DFT results

Pb3HfTi2O9 (space group Cmmm) was studied in PBEsol, where its formation energy equals -2.47 eV/atom.

ZnCuIn4O8 (space group F-43m) was studied in PBE+D3(BJ) (remark: doubtful: it includes the strain energy of another functional's geometry), where its formation energy equals -1.38 eV/atom.

Within SevenNet-l3i5 (machine-learned potential), Al1 Ga1 In2 O6 (space group R3) is found to have a formation energy of -1.96 eV/atom.

Within PW91, orthorhombic LaTaO4 (remark: doubtful: it includes the strain energy of another functional's geometry) is found to have a formation energy of -3.35 eV/atom.

Within PBEsol, Ba1 O6 Sr1 Ti2 (space group P4/mmm) is found to have a formation energy of -3.27 eV/atom.

Within PW91, Ba2 O6 Sn1 Ta1 (space group P4/mmm) (remark: doubtful: it includes the strain energy of another functional's geometry) is found to have a formation energy of -2.58 eV/atom.

Ge1 Sb2 Sn1 Te5 (space group R3m) was studied in PET-OMAD-S (machine-learned potential) (remark: doubtful: it includes the strain energy of another functional's geometry), where its formation energy equals -0.14 eV/atom.

Al1 O4 V1 (space group I41/a) was studied in PBE (remark: doubtful: it includes the strain energy of another functional's geometry), where its formation energy equals -2.33 eV/atom.

NaSbTe2 (space group P4/mmm) was studied in BLYP, where its formation energy equals -0.41 eV/atom.

cubic LaAlO3 (space group Pm-3m) was studied in PBE (remark: doubtful: it includes the strain energy of another functional's geometry), where its formation energy equals -3.23 eV/atom. Measurements on La2Al2O6 (R-3c) find a formation enthalpy of -3588 kJ/mol (298 K).

Within PBE, NaBaHfBiO6 (space group P4/nmm) is found to have a formation energy of -2.24 eV/atom.

Within PET-OMat-S (machine-learned potential), Si4 Ta1 Ti1 (space group P21/m) (P21/m order with 33% unlike pairs) is found to have a formation energy of -0.44 eV/atom.

Al4 As1 P1 Te3 (space group P-6m2) was studied in PBE, where its formation energy equals 0.10 eV/atom.

Within revPBE+D3(BJ), S6 Sn1 Zn4 (space group Cc) (remark: doubtful: it includes the strain energy of another functional's geometry) is found to have a formation energy of -0.63 eV/atom.

Within PBE, Al2 N3 Y1 (space group Cmcm) is found to have a formation energy of -1.04 eV/atom.

P4 Si3 (space group Fd-3m) was studied in MS2, where its formation energy equals 0.00 eV/atom.